First-principles data

Q: What does r2SCAN+rVV10 give for an NbOI2-type monolayer of HfOF2 (relaxed from a polar start) (remark: this method missed its lab check; it has no polar well; another form is lower than the polar one)?
A: The chain-axis polar displacement of the metal ions is 0.000 Å.

Q: What does r²SCAN give for an In atom (bonded to 6 O; 2.64 Å from the defect) at interstitial H (charge +1; as a hydroxyl; nearest metals Zn at 2.4 Å, Zn at 2.4 Å, In at 2.5 Å, In at 2.6 Å and Ga at 2.7 Å) in amorphous In-Ga-Zn oxide (In:Ga:Zn = 2:1:2) (remark: not checked against measurements; a learned potential made the glass; without the cell's charged background, about 0.2 eV higher per unit of positive charge; with the core hole its sign may differ)?
A: The In 1s XPS binding energy shift (initial-state approximation) referenced to the mean of all In sites in the defect-free film is -0.19 eV and the ΔE_B(In 1s, initial state) with respect to the same site in the defect-free cell is 0.38 eV.

Task: estimate the r2SCAN ΔSCF on r2SCAN+rVV10 geometries result for a surface O atom (bonded to 2 Ta; 1.9 Å below the adsorbate-free surface's top heavy atom) beside the adsorbed product of the step O-H* + O-Ta(NMe2)4* → (O)2Ta(NMe2)3* + HNMe2 (earlier: Ta(NMe2)5 binds at O-H and loses NMe2 as HNMe2) on amorphous Ta2O5 with 4.7 OH per nm² (coverage 0.79 per nm²) (remark: its lab check passed, but had no case like this; one small patch, and a learned potential made the glass; the surface is metastable, as it has a lower form; the product may have lower forms).
Answer: E_B(O 1s) (adsorbate-free surface E_vac = 0, calibrated to one experimental line) 535.02 eV, oxygen 1s core-electron binding energy shift (ΔCEBE) from the same level in the substrate -0.21 eV, initial-state O 1s chemical shift referenced to the substrate signal -0.22 eV and final-state relaxation term in BE(O 1s) − BE(substrate O 1s) 0.01 eV

Task: estimate the HSE06 on r2SCAN geometries result for an O atom (bonded to 4 In; 2.75 Å from the defect) at interstitial H (charge +1; as a hydroxyl; nearest metals In at 2.5 Å, In at 2.6 Å, In at 2.7 Å, In at 2.8 Å and Zn at 2.9 Å) in amorphous ternary oxide containing indium and zinc in a mole ratio of 5 to 1 (remark: such values missed their lab check; a learned potential made the glass).
Answer: electric quadrupole coupling constant C_Q of the O-17 nucleus 2.99 MHz